Compound  Space group  System  Method  Remark  Result
4H-SiC with SiO2 films on its polar faces (model 4)  -  Si atom (bonded to 4 C at 1.87 to 1.92 Å; 2.9 Å from the defect's centre; 3.2 Å into the 4H-SiC from the interface at the Si face (0001) of 4H-SiC) at a regular C-C bond with added O (charge 0; 0.5 Å into the 4H-SiC from the interface at the Si face (0001) of 4H-SiC) in a stack  r²SCAN ΔSCF on HSE06 geometries  atoms' shifts narrowly missed their lab check; one small model of the interface; a bond of the stack has broken; the named bond stays whole, and another breaks; the frozen core made Si's shifts 12% too large in test molecules  Si 2p XPS chemical shift from the mean binding energy in the defect-free 4H-SiC interior 0.00 eV
Si(001)–SiO2 interface model 3  -  Si atom (bonded to 1 O at 1.64 Å, 1 N at 1.71 Å and 2 Si at 2.29 to 2.34 Å; bonded to the added N; 2.5 Å into the Si from the interface) at a regular Si-Si bond with added NH (charge 0; 1.2 Å into the Si from the interface) in a stack  r²SCAN ΔSCF on HSE06 geometries  atoms' shifts narrowly missed their lab check; one small model of the interface; the frozen core made Si's shifts 12% too large in test molecules  ΔBE (Si 2p, same atom, with defect minus without) 0.50 eV
rhombohedral LaAlO3  R-3c  Hf on Al's site next to Si on Al's site, charge +2, atom: Si with 6 O at 1.78 to 1.82 Å, part of the defect  PBEsol ΔSCF on r²SCAN geometries  such values missed their lab check; the frozen core may make Si's shifts 10 to 20% too large  Si 2p binding energy minus that of silicon substituting for aluminum in charge state +1 0.07 eV
Al2O3 on 4H-SiC(0001)  -  Si atom (bonded to 4 C at 1.86 to 1.91 Å; 3.6 Å from the defect's centre; 3.3 Å into the 4H-SiC from the interface at the Si face (0001) of 4H-SiC) at interstitial H (charge -1; 5.2 Å into the 4H-SiC from the interface at the Si face (0001) of 4H-SiC) in a stack  r²SCAN ΔSCF on HSE06 geometries  atoms' shifts narrowly missed their lab check; one small model of the interface; the frozen core made Si's shifts 12% too large in test molecules  Si 2p XPS chemical shift from the mean binding energy in the defect-free 4H-SiC interior -0.38 eV
HfO2/SiO2 on Si(001) (model 2)  -  Si atom (bonded to 1 F at 1.60 Å, 1 O at 1.63 Å and 2 Si at 2.33 Å; bonded to the added F; 0.6 Å into the Si from the Si/SiO2 interface at the channel's upper face) at a Si dangling bond (backed by two Si and one O) with added F (charge 0; 0.1 Å into the amorphous SiO2 from the Si/SiO2 interface at the channel's upper face) in a stack  HSE06 ΔSCF  atoms' shifts narrowly missed their lab check; one small model of the interface; the frozen core made Si's shifts 12% too large in test molecules  ΔBE (Si 2p, same atom, with defect minus without) 0.85 eV
SiO2 on Si0.75Ge0.25(110) strained to Si  -  Si atom (bonded to 1 F at 1.60 Å and 3 Si at 2.34 to 2.36 Å; bonded to the added F; 0.8 Å into the Si0.75Ge0.25 from the interface) at a Si dangling bond (backed by three Si, a centre of the Pb family) with added F (charge 0; 0.1 Å into the Si0.75Ge0.25 from the interface) in a stack  PBEsol ΔSCF on HSE06 geometries  atoms' shifts narrowly missed their lab check; one small model of the interface; the frozen core made Si's shifts 12% too large in test molecules  Si 2p BE shift (reference: mean line position inside defect-free Si0.75Ge0.25) 0.72 eV; silicon 2p chemical shift excluding final-state screening, referred to the average photoemission line inside the Si0.75Ge0.25 without the defect 0.28 eV; Si 2p CLS, final-state term (zero at the mean line inside defect-free Si0.75Ge0.25) 0.44 eV
Al2O3 on SiO2/Si(001)  -  Si atom (bonded to 3 Si at 2.40 to 2.46 Å; 0.0 Å from the defect's centre; 0.2 Å into the Si from the Si/SiO2 interface at the channel's upper face) at a Si dangling bond (backed by three Si) (charge -1; 0.2 Å into the Si from the Si/SiO2 interface at the channel's upper face) in a stack  PBEsol ΔSCF on HSE06 geometries  atoms' shifts narrowly missed their lab check; one small model of the interface; the frozen core made Si's shifts 12% too large in test molecules  ΔBE (Si 2p, same atom, with defect minus without) -1.28 eV; ΔEB^initial(Si 2p) vs. the same atom without the defect -1.06 eV; contribution of final-state screening to the silicon 2p XPS shift compared with the same atom without the defect -0.22 eV
Al2O3 on Si(001)  -  Si atom (bonded to 1 O at 1.81 Å and 2 Si at 2.33 Å; 0.0 Å from the defect's centre; 0.6 Å into the Si from the interface) at a Si dangling bond (backed by two Si and one O) (charge -1; 0.6 Å into the Si from the interface) in a stack  r²SCAN ΔSCF on HSE06 geometries  atoms' shifts narrowly missed their lab check; one small model of the interface; the frozen core made Si's shifts 12% too large in test molecules  Si 2p XPS chemical shift from the mean binding energy inside the defect-free silicon -0.10 eV
pseudomorphic Si on Si0.75Ge0.25(001)  -  Si atom (bonded to 3 Si at 2.36 Å and 1 Ge at 2.40 Å; 4.1 Å from the defect's centre; 7.6 Å into the Si0.75Ge0.25 from the interface) at interstitial H (charge +1; 8.2 Å into the Si0.75Ge0.25 from the interface) in a stack  PBEsol ΔSCF on HSE06 geometries  atoms' shifts narrowly missed their lab check; one small model of the interface; the frozen core made Si's shifts 12% too large in test molecules  Si 2p BE shift (reference: mean line position inside defect-free Si0.75Ge0.25) 0.24 eV; silicon 2p chemical shift excluding final-state screening, referred to the average photoemission line inside the Si0.75Ge0.25 without the defect 0.25 eV; Si 2p CLS, final-state term (zero at the mean line inside defect-free Si0.75Ge0.25) -0.01 eV
pseudomorphic Si0.5Ge0.5/Si(001)  -  Si atom (bonded to 2 Si at 2.35 to 2.59 Å and 2 Ge at 2.38 to 2.49 Å; 2.1 Å from the defect's centre; 3.5 Å into the Si0.5Ge0.5 from the interface) at a Ge vacancy (charge -2; 2.1 Å into the Si0.5Ge0.5 from the interface) in a stack  PBEsol ΔSCF on HSE06 geometries  atoms' shifts narrowly missed their lab check; one small model of the interface; the frozen core made Si's shifts 12% too large in test molecules  Si 2p BE shift (reference: mean line position inside defect-free Si0.5Ge0.5) -0.56 eV; silicon 2p chemical shift excluding final-state screening, referred to the average photoemission line inside the Si0.5Ge0.5 without the defect -0.36 eV; Si 2p CLS, final-state term (zero at the mean line inside defect-free Si0.5Ge0.5) -0.20 eV
monoclinic HfO2(001)/amorphous SiO2 stack  -  Si atom (bonded to 3 O at 1.70 to 1.91 Å; 0.0 Å from the defect's centre; 1.4 Å into the amorphous SiO2 from the interface) at a regular Si atom (as a self-trapping site) (charge -2; 1.4 Å into the amorphous SiO2 from the interface) in a stack  r²SCAN ΔSCF on HSE06 geometries  atoms' shifts narrowly missed their lab check; one small model of the interface; atoms move off their sites; the frozen core made Si's shifts 12% too large in test molecules  silicon 2p binding energy minus its average over the interior of the amorphous SiO2 lacking the defect -2.59 eV
SiO2 on GaN(1-100)  -  Si atom (bonded to 3 O at 1.61 to 1.66 Å and 1 Ga at 2.52 Å; 2.1 Å from the defect's centre; 1.1 Å into the amorphous SiO2 from the interface) at an N vacancy (charge -1; 0.6 Å into the GaN from the interface) in a stack  PBEsol ΔSCF on HSE06 geometries  atoms' shifts narrowly missed their lab check; one small model of the interface; the frozen core made Si's shifts 12% too large in test molecules  ΔBE (Si 2p, same atom, with defect minus without) -1.48 eV; ΔEB^initial(Si 2p) vs. the same atom without the defect -0.83 eV; contribution of final-state screening to the silicon 2p XPS shift compared with the same atom without the defect -0.65 eV